DFT results

An ordered monolayer of the carboxylic acid C19H38O2 (R-COOH → RCOO* + ½ H2, R = octadecyl) on Cu(100) (clean surface) (5.26 molecules per nm², 2 per cell) was studied in rev-vdW-DF2 (remark: this kind of calculation missed its lab check; such changes were mostly too negative), where its ΔWF upon coating equals -0.82 eV.
An ordered monolayer of the carboxylic acid C19H38O2 (R-COOH → RCOO* + H*, R = octadecyl, H* on a surface anion) on α-Al2O3 (surface orientation (0001), no adsorbates) (5.11 molecules per nm², 1 per cell) was studied in r2SCAN+rVV10 on rev-vdW-DF2 geometries (remark: this kind of calculation missed its lab check; such changes were mostly too negative), where its coating-induced vacuum level shift without band bending equals -0.38 eV.
Within BEEF-vdW on rev-vdW-DF2 geometries, an ordered monolayer of the alkyne C20H38 (R-C≡CH → RCC* + ½ H2, R = octadecyl) on bare Ru(0001) (5.29 molecules per nm², 1 per cell) (remark: this kind of calculation missed its lab check; such changes were mostly too negative) is found to have a ΔWF upon coating of -1.35 eV.
An ordered monolayer of the amine C6H7N (R-NH2 → RNH2*, R = phenyl) on Mo(110) (clean surface) (4.09 molecules per nm², 2 per cell) was studied in rev-vdW-DF2 (remark: this kind of calculation missed its lab check; such changes were mostly too negative), where its ΔWF upon coating equals -1.88 eV.
An ordered monolayer of the carboxylic acid C9H18O2 (R-COOH → RCOO* + ½ H2, R = octyl) on W(110) (clean surface) (4.72 molecules per nm², 1 per cell) was studied in BEEF-vdW on rev-vdW-DF2 geometries (remark: this kind of calculation missed its lab check; such changes were mostly too negative), where its ΔWF upon coating equals -2.16 eV.